Task: estimate the B3LYP-D4/C-PCM with no outer waters result for aqueous [Cu(C3H4N2)(OH)] (linear, singlet, ligand bound by 1 ring N, protonated at ring N; ligand, in any protonation state: imidazole).
Answer: N-H bond length of the most positive H 1.019 Å, zero-point energy 224.3 kJ/mol and coordination number of Cu 2